Task: estimate the HISS result for monoclinic Bi2YLu (C2/m, no. 12).
Answer: computed bandgap 0.00 eV